First-principles data

Al(CH₃)* on Al/Rh-terminated RhAl(110) precovered with 5.9 P*/nm², 1.01 nm² cell by rev-vdW-DF2 (remark: the surface itself rearranges) -> q_ads (Bader) 1.32 e, adsorption-induced work function change -0.04 eV, ω_max of the adsorbate (harmonic) 3011 cm⁻¹
EtOH adsorbed on β-Si3N4(0001) with 6.0 Si-H and 6.0 NH per nm², coverage 0.67 per nm², intact by r2SCAN+rVV10 -> adsorbate net charge from Bader analysis -0.02 e, VL shift upon adsorption -0.12 eV